First-principles data

Task: estimate the PBEsol result for the (1 1 0) face of MnFe₂CoPt₂ (P4mm) (3.7 Å film).
Answer: net magnetic moment μ 2.06 μB per atom

Q: What does vdW-DF2 give for a Sn dopant on a Ge site in Hf₃Ti₂Ge₃ (P6₃/mcm) (1 in 12)?
A: The density of states within about 0.4 eV of the Fermi energy is 0.677 states/eV per atom.

Q: What does PBEsol give for a neutral Nb-on-Ta antisite defect in Ta₂Nb₃C₄ (C2/m) (27-atom cell, from the pure elements)?
A: The defect formation enthalpy ΔHf is -0.04 eV.

Task: estimate the PBEsol+SOC result for the (112̄0) face of KPrO₂ (R3̄m) (3.6 Å film).
Answer: density of states within about 0.2 eV of the Fermi energy 1.510 states/eV per atom, largest local magnetic moment (spin contribution) 1.726 μB and largest orbital moment magnitude on any atom 1.126 μB

Q: What does optB86b-vdW give for a neutral O vacancy in BaPtBiO6 (P312) (27-atom cell)?
A: The density of states within about 0.4 eV of the Fermi energy is 0.525 states/eV per atom.

Q: What does r²SCAN give for a two-dimensional crystal of W₃Mo₂S₇Se₃ (Cm) (2 layers)?
A: The CBM effective mass is 0.41 m_e.

Q: What does PBEsol give for InGa5PAs5 (Cm)?
A: The hole effective mass (harmonic mean over directions) is 0.069 m_e.

Task: estimate the HISS result for the (101̄0) face of Mg₃RuPd₂Sn₃ (P6̄2m) (6.6 Å film) (remark: doubtful: it includes the strain energy of another functional's geometry).
Answer: surface energy 1.10 J m-2